Simulation summary

[DFT (r2SCAN)] shandite-type Ni3Pb2Se2: Ni 3d PDOS per atom integrated over occupied states = 8.9, band center ε_3d − EF of occupied Ni states = -1.67 eV, Pb 6s PDOS per atom integrated over occupied states = 1.9, band center ε_6s − EF of occupied Pb states = -8.54 eV, Pb 6p PDOS per atom integrated over occupied states = 2.2, band center ε_6p − EF of occupied Pb states = -3.43 eV
[DFT (r2SCAN)] La3Co2Si3 (space group P21/m): La 5d PDOS per atom integrated over occupied states = 2.3, band center ε_5d − EF of occupied La states = -2.11 eV, La 4f PDOS per atom integrated over occupied states = 0.2, band center ε_4f − EF of occupied La states = -1.48 eV, Co 3d PDOS per atom integrated over occupied states = 7.9, band center ε_3d − EF of occupied Co states = -1.86 eV
[r2SCAN+rVV10] (C6H10N2)Br2 (space group P-1): Br 4p PDOS per atom integrated over occupied states = 5.7, centre of gravity of the occupied Br 4p states with respect to the top of the valence band = -0.64 eV
[r2SCAN+U] Ni2MnRhO6 (space group R3): Ni 3d PDOS per atom integrated over occupied states = 8.2, band center ε_3d − EF of occupied Ni states = -3.40 eV, Mn 3d PDOS per atom integrated over occupied states = 4.8, band center ε_3d − EF of occupied Mn states = -4.70 eV, Rh 4d PDOS per atom integrated over occupied states = 7.0, band center ε_4d − EF of occupied Rh states = -3.23 eV